First-principles data

- (100)-oriented orthorhombic SrIrO3 surface, film thickness 8.4 Å: DFT (PBEsol) (remark: doubtful: the cells may differ in a second way, such as a distortion that only some of them made, so their differences needn't come from the stated change) near-Fermi-level density of states (DOS, window half-width ≈ 0.2 eV) 0.600 states/eV per atom
- (110)-oriented RhAg8 surface (I4/mmm, no. 139), film thickness 12.0 Å: HSE12s near-Fermi-level density of states (DOS, window half-width ≈ 0.2 eV) 0.303 states/eV per atom
- P (P-3m1, no. 164): rev-vdW-DF2 near-Fermi-level density of states (DOS, window half-width ≈ 0.2 eV) 0.195 states/eV per atom, mean magnitude of the group velocity on the Fermi surface 6.679 10⁵ m/s
- (010)-oriented TaNbMoP3 surface (Cm, no. 8), film thickness 9.8 Å: vdW-DF3-opt2 near-Fermi-level density of states (DOS, window half-width ≈ 0.2 eV) 0.633 states/eV per atom
- (10-11)-oriented Ru2Pt3 surface (R-3m, no. 166), film thickness 9.4 Å: HSE06 hybrid DFT near-Fermi-level density of states (DOS, window half-width ≈ 0.2 eV) 0.970 states/eV per atom
- Fe3GaAl (R-3m), (10-11) surface, 8.3 Å film: r2SCAN meta-GGA near-Fermi-level density of states (DOS, window half-width ≈ 0.2 eV) 0.526 states/eV per atom, spin polarization around the Fermi energy -9.38 %, maximum spin magnetic moment on a single atom 2.745 Bohr magnetons
- Zn7Al (I4/mmm, no. 139): HISS near-Fermi-level density of states (DOS, window half-width ≈ 0.2 eV) 0.243 states/eV per atom
- (001)-oriented VCu2 surface (I4/mmm, no. 139), film thickness 11.3 Å: AM05 near-Fermi-level density of states (DOS, window half-width ≈ 0.2 eV) 1.057 states/eV per atom
- (100)-oriented Pd5Sn surface (C2/m, no. 12), film thickness 16.5 Å: DFT (PBEsol) near-Fermi-level density of states (DOS, window half-width ≈ 0.2 eV) 0.809 states/eV per atom
- TiTa2Ge6, (001) slab, ~14 Å slab cut parallel to {0001} of the hexagonal parent structure, with Mo occupying the outermost Ta sites: HSE06 hybrid DFT near-Fermi-level density of states (DOS, window half-width ≈ 0.2 eV) 0.480 states/eV per atom
- (100)-oriented SrZnIn2Sn surface (I4mm, no. 107), film thickness 9.5 Å: HSE12s near-Fermi-level density of states (DOS, window half-width ≈ 0.2 eV) 0.426 states/eV per atom
- SrPt2CuSi2, (10-10) film, about 11 Å thick (on the ordered crystal's own axes), with Pd for the outermost Pt: HSE06 hybrid DFT (remark: doubtful) near-Fermi-level density of states (DOS, window half-width ≈ 0.2 eV) 0.276 states/eV per atom
- Nb2WMo (Fm-3m, no. 225): HSE06 hybrid DFT near-Fermi-level density of states (DOS, window half-width ≈ 0.2 eV) 0.506 states/eV per atom, mean magnitude of the group velocity on the Fermi surface 9.099 10⁵ m/s
- (100)-oriented SrRuAgP surface (P4/nmm, no. 129), film thickness 7.9 Å: DFT (PBEsol) near-Fermi-level density of states (DOS, window half-width ≈ 0.2 eV) 0.633 states/eV per atom
- (010)-oriented MgY3Pd2CuAl2 surface (Amm2, no. 38), film thickness 18.5 Å: DFT (PBEsol) near-Fermi-level density of states (DOS, window half-width ≈ 0.2 eV) 0.679 states/eV per atom
- Hf8Si (I4/mmm, no. 139): r2SCAN meta-GGA near-Fermi-level density of states (DOS, window half-width ≈ 0.2 eV) 0.889 states/eV per atom
- (101)-oriented CuAl5 surface (P4/mmm, no. 123), film thickness 5.4 Å: DFT-LDA near-Fermi-level density of states (DOS, window half-width ≈ 0.2 eV) 0.488 states/eV per atom
- AgCu3 (P4/nmm, no. 129): vdW-DF3-opt2 near-Fermi-level density of states (DOS, window half-width ≈ 0.2 eV) 0.293 states/eV per atom
- Ga2AlN2As (Imm2, no. 44): rMGGAC near-Fermi-level density of states (DOS, window half-width ≈ 0.2 eV) 0.058 states/eV per atom
- (110)-oriented half-Heusler TiNiSb surface, film thickness 6.2 Å: HSE06 hybrid DFT near-Fermi-level density of states (DOS, window half-width ≈ 0.2 eV) 0.552 states/eV per atom
- Y4ZnAl3 (P4/mmm, no. 123): r2SCAN+SOC near-Fermi-level density of states (DOS, window half-width ≈ 0.2 eV) 0.423 states/eV per atom
- (110)-oriented MgIrRhAl surface (F-43m, no. 216), film thickness 6.4 Å: r2SCAN+SOC (remark: doubtful) near-Fermi-level density of states (DOS, window half-width ≈ 0.2 eV) 0.645 states/eV per atom
- (010)-oriented TaCo surface (Cmcm, no. 63), film thickness 12.4 Å: DFT (PBEsol) near-Fermi-level density of states (DOS, window half-width ≈ 0.2 eV) 1.187 states/eV per atom
- (110)-oriented Ti5Te4 surface (I4/m, no. 87), film thickness 21.4 Å: HISS near-Fermi-level density of states (DOS, window half-width ≈ 0.2 eV) 0.511 states/eV per atom
- V11Ru (Immm), (001) surface, 18.7 Å film: HSE06 hybrid DFT near-Fermi-level density of states (DOS, window half-width ≈ 0.2 eV) 0.893 states/eV per atom
- (10-10)-oriented Y3PtIn3Sn2 surface (P-62m, no. 189), film thickness 13.0 Å: HSE06 hybrid DFT near-Fermi-level density of states (DOS, window half-width ≈ 0.2 eV) 0.262 states/eV per atom
- TiCu2Ga (Fm-3m), (110) surface, 4.2 Å film: DFT (PBEsol) near-Fermi-level density of states (DOS, window half-width ≈ 0.2 eV) 0.895 states/eV per atom
- Pt4In, (100) slab, approx. thickness: 9 Å, orientation: {310} (parent cubic basis), substitution: Pd for outermost Pt: DFT (PBEsol) near-Fermi-level density of states (DOS, window half-width ≈ 0.2 eV) 0.854 states/eV per atom
- Ag2GaAl4 (R-3m, no. 166): r2SCAN+D3(BJ) (remark: doubtful) near-Fermi-level density of states (DOS, window half-width ≈ 0.2 eV) 0.297 states/eV per atom
- (110)-oriented Pt4Cu surface (I4/m, no. 87), film thickness 12.9 Å: v2-sregTM near-Fermi-level density of states (DOS, window half-width ≈ 0.2 eV) 1.309 states/eV per atom
- TiTa2Ru4Al, (110) slab, thickness ~9 Å, Ga replacing the outermost Al atoms: HSE06 hybrid DFT near-Fermi-level density of states (DOS, window half-width ≈ 0.2 eV) 0.280 states/eV per atom
- (001)-oriented Pd6CuGa5 surface (P2/m, no. 10), film thickness 6.1 Å: DFT (PBEsol) near-Fermi-level density of states (DOS, window half-width ≈ 0.2 eV) 0.487 states/eV per atom